LiBaVO4 (space group P63) / r²SCAN+rVV10 / ΔEf: -2.91 eV/atom
Fe1 Li2 Te2 (space group Ibam) / r²SCAN+rVV10 / ΔEf: -0.69 eV/atom
Hg3 Rh8 Sn3 Zn2 (space group Pm-3m) / DFT-r2SCAN / ΔEf: -0.28 eV/atom
wurtzite Ge0.5Si0.5 (space group P6_3mc) / DFT-r2SCAN / ΔEf: 0.03 eV/atom
LaIr3PtBe4 (space group I4mm) / DFT-r2SCAN / ΔEf: -0.67 eV/atom
Ba2 Mn1 O6 Si1 (space group C2/c) / r²SCAN+U / ΔEf: -2.86 eV/atom
HoRh2Si2 (space group I4/mmm) / DFT-r2SCAN / ΔEf: -1.19 eV/atom
Eu4BrCl6F (space group Pmn21) / r²SCAN+rVV10 / ΔEf: -2.94 eV/atom
Br1 La2 O2 (space group Cmcm) / r²SCAN+rVV10 / ΔEf: -3.22 eV/atom
Li1 Mg1 P1 (space group P6_3mc) / LAK / ΔEf: -0.77 eV/atom
Ba1 Na2 Sb2 (space group I4/mmm) / r²SCAN+rVV10 / ΔEf: -0.80 eV/atom
Ga1 Li1 O6 Tc2 (space group R3) / r²SCAN+rVV10 / ΔEf: -1.87 eV/atom